According to r2SCAN, Mn3RhIr12 in P4/mmm has a Fermi-level DOS including spin-orbit effects of 0.87 per eV per atom and a binding energy per atom relative to free atoms (SOC included) of 5.91 eV atom⁻¹.